tetragonal ScNbSi2O8 [I-4m2] by r2SCAN → rms displacement at 298 K (Sc, c) 0.059 Å, rms displacement at 298 K (Sc, perpendicular to c) 0.057 Å, rms displacement at 298 K (Nb, c) 0.047 Å, rms displacement at 298 K (Nb, perpendicular to c) 0.050 Å, rms displacement at 298 K (Si, c) 0.047 Å, rms displacement at 298 K (Si, perpendicular to c) 0.056 Å
orthorhombic BaCaMgAs2 [Cmc21] by r2SCAN+rVV10 → rms displacement along one axis at 298 K (Ba) 0.109 Å, rms displacement along one axis at 298 K (Ca) 0.101 Å, rms displacement along one axis at 298 K (Mg) 0.101 Å, rms displacement along one axis at 298 K (As) 0.095 Å
orthorhombic CuInZrSe3 [Cmcm] by HSE06 + spin-orbit coupling → undoped carriers of each sign (600 K) 5.5e+16 per cm³, undoped carriers of each sign (900 K) 1.4e+18 per cm³
Rb2Co2O3 [Pnma] by r2SCAN+U and HSE06 (remark: has imaginary modes) → electronic permittivity 3.25, refractive index 1.80, birefringence 0.263, reflectance below the gap 0.082, electronic polarisability 14.6 Å³ per formula unit, highest polar longitudinal frequency 764 cm-1